Calculated properties

With DFT-r2SCAN, we obtain for V6Mo3Mn (P21/m) a mean Bader charge (V) of 0.50 e, a mean Bader charge (Mo) of -0.77 e and a mean Bader charge (Mn) of -0.66 e.